Simulation summary

compound & symmetry & case & measured & theory & result \\
\hline
(HI)(I$_2$) & P2$_1$/c & (10$\bar{1}$) surface & - & r2SCAN+rVV10 & specific surface energy 0.14 J/m² \\
CuAuSn (001) surface & I4/mmm & - & - & r2SCAN+rVV10 & specific surface energy 1.00 J/m² \\
Ti$_5$NbC$_3$ & C2/m & - & - & DFT (r2SCAN) & formation energy per atom -0.71 eV per atom \\
Ti$_4$Ta$_2$Ge$_5$ & Ibam & - & - & DFT (r2SCAN) & D$_{calc}$ 8.51 g/cm³; ΔE vs. competing phases 46 meV/atom; crystal binding energy relative to isolated atoms 5.49 eV per atom; total DOS at the Fermi energy 0.52 per eV per atom \\
Ca$_2$AsI & R$\bar{3}$m & - & - & hybrid DFT (HSE06) & calculated smallest direct gap 2.62 eV \\
NiRh$_4$Si$_2$ & R$\bar{3}$m & - & - & DFT (r2SCAN) & calculated bandgap 0.00 eV \\
scheelite-type KTcO4 & I41/a & - & - & DFT (r2SCAN) & total magnetic moment per atom 0.00 μB per atom \\
LaCu$_3$Ni$_4$O$_{12}$ & Im$\bar{3}$ & - & - & DFT (r2SCAN) & rigidity modulus 98 GPa; Young's modulus (Y) 256 GPa \\
Sc$_2$WO$_6$ & P4$_2$/mnm & - & - & DFT (r2SCAN) & D$_{calc}$ 5.82 g/cm³; ΔE vs. competing phases 9 meV/atom; crystal binding energy relative to isolated atoms 6.87 eV per atom \\
Hf$_4$CN$_3$ & R$\bar{3}$m & - & - & hybrid DFT (HSE06) & bulk modulus calculated with the HSE06 hybrid functional 274 GPa; HSE06 shear modulus G 189 GPa; elastic modulus E at the HSE06 level 461 GPa \\
Sr$_2$RuNbO$_6$ & I4/m & - & - & DFT (r2SCAN) & total magnetic moment per atom 0.10 μB per atom \\
KAlSi3O8 & P-1 & - & formation enthalpy = -3968.1 kJ/mol (microcline, 298 K) & DFT (r2SCAN) & formation energy per atom -3.05 eV per atom \\